Calculated properties

The (C_{Si}–H_{i}) defect complex in 3C-silicon carbide (3C polytype, charge 0, C3v symmetry) was studied in PBEsol at r²SCAN's lattice, where its minimum H-C bond distance at the defect site equals 1.113 Å and its ⟨d(C–C)⟩ over 3 C neighbors of the defect C equals 1.563 Å.